Computed values

## (101̄3)-oriented Ca₃BO₃P surface (P6₃/mmc)
r2SCAN+rVV10 results
remark: may be polar
surface formation energy: 1.1 J/m²

## Bi4Mn3ScO12 (C2)
DFT (r2SCAN) results
calculated bandgap: 0.6 eV